First-principles data

rev-vdW-DF2 gives ordered TiS$_{1.5}$Se$_{0.5}$ in No. 156 a volume of 20 Å³/atom.
PBE+D3(BJ) gives ordered WS$_{1.25}$Se$_{0.75}$ in No. 156 a volume of 18 Å³/atom.
LDA predicts that hcp Os has a density of states within about 0.2 eV of the Fermi level of 0.560 states/eV per atom and a mean Fermi velocity of 8.189 10⁵ m/s.
HSE06 predicts that brookite TiO$_2$ in No. 61 (-1.2% biaxial strain in the (001) plane) has a calculated smallest direct gap of 3.793 eV. When unstrained TiO2 (brookite, Pbca) is measured, the band gap is 3.2 eV (approximate).
rigid-ion Morse (force field) predicts that SnGeSi2O8 in Cmm2 (-0.8% biaxial strain in the (100) plane) has a volume of 9 Å³/atom.
PBEsol predicts that t-Te (+2.4% uniaxial strain along [1-100]) has an energy relative to the unstrained cell of 1.461 meV/atom and a uniaxial stress, positive in tension of 0.708 GPa.
PBEsol gives Ge$_2$ZrTiO$_6$ in No. 160 (+1.2% uniaxial strain along [0001]) a mean transverse strain of -0.239 %.
HSE03 predicts that ordered AlP$_{0.5}$As$_{0.5}$ in No. 160 has a calculated smallest direct gap of 2.815 eV.
PET-OMat-S (machine-learned potential) predicts that LiNaClBr in No. 160 (-3% biaxial strain in the (0001) plane) has a volume of 21 Å³/atom.
r2SCAN predicts that Ta$_2$Nb$_4$CN$_2$ in No. 5 has a shortest distance from Nb to its first shell of neighbours of 2.169 Å and a longest distance from Nb to its first shell of neighbours of 2.178 Å.
PBEsol predicts that Ta3Nb3Sn2 in Pmm2 has a formation energy of -0.2 eV/atom.
PBE+D3(BJ) gives ordered Cd$_{0.5}$Zn$_{0.5}$S in No. 156 a calculated band gap of 1.3 eV.
PBE gives TiTaNbCo9 in Amm2 a largest spin moment on one atom of 0.680 μB.
rev-vdW-DF2 gives Ge$_2$In$_2$O$_5$ in No. 164 a hole mass (harmonic mean over directions) of 1.230 m_e.
PBEsol predicts that InAlAs2 in P-3m1 (on the lattice of GaAlAs2) has a density of states within about 0.2 eV of the Fermi level of 0.298 states/eV per atom and a mean Fermi velocity of 6.839 10⁵ m/s.
EAM (force field) predicts that Fe$_3$Ni in No. 221 (on the lattice of Fe3Pd) has a shear modulus (Hill average) of 28.72 GPa, a Young's modulus (Hill average) of 76.79 GPa, an elastic constant C11 of 94.17 GPa, an elastic constant C12 of 70.54 GPa, an elastic constant C44 of 51.28 GPa and a Poisson's ratio (Hill average) of 0.337.